[DFT (r2SCAN)] Mg3Cd3S4Te2 [P3m1]: orientationally averaged effective hole mass (harmonic average) = 0.514 m_0
[LAK] Mg2SeTe [P4/mmm] (remark: doubtful): orientationally averaged effective hole mass (harmonic average) = 0.403 m_0
[rMS-RPBEl] LiLuC2O6 [R-3] (remark: doubtful): orientationally averaged effective hole mass (harmonic average) = 2.348 m_0
[rVV10] NiSnSeS2 [C2/m]: orientationally averaged effective hole mass (harmonic average) = 1.194 m_0, Hill shear modulus = 10.40 GPa, isotropic Young's modulus in the Voigt–Reuss–Hill (VRH) scheme = 27.94 GPa, VRH Poisson's ratio = 0.344
[WC] Na2LaBiS4 [P2/m]: orientationally averaged effective hole mass (harmonic average) = 0.567 m_0
[vdW-DF-C09] Sr2PbSnO6 [P2_1/c]: orientationally averaged effective hole mass (harmonic average) = 2.181 m_0
[DFT (r2SCAN)] CdScAsSe [R3m] (remark: doubtful): orientationally averaged effective hole mass (harmonic average) = 1.731 m_0
[r²SCAN+rVV10] Cd3ZnS3Te [R3m]: orientationally averaged effective hole mass (harmonic average) = 0.322 m_0
[r²SCAN+D3(BJ)] CaThIBr5 [P1] (remark: doubtful): orientationally averaged effective hole mass (harmonic average) = 3.397 m_0
[MS-PBEl] LiAgZnGeTe4 [I-4]: orientationally averaged effective hole mass (harmonic average) = 0.209 m_0
[AM05] Pb4Mg3Se2Te5 [R3m]: orientationally averaged effective hole mass (harmonic average) = 0.931 m_0
[optB86b-vdW] Zr4Pt4PbGeSn2 [Cm]: orientationally averaged effective hole mass (harmonic average) = 0.412 m_0